Calculated properties

| Compound | Space group | Method | Transverse speed of sound in a polycrystal [km/s] | Elastic Debye temperature [K] |
|---|---|---|---|---|
| Ag₆AuIn₄Ni | Cm, monoclinic | PET-OMat-S (machine-learned potential) | 1.335 | 169.2 |
| Ge₄HfSi₄Ti₂Zr | P2, monoclinic | PET-OMat-S (machine-learned potential) | 3.549 | 460.8 |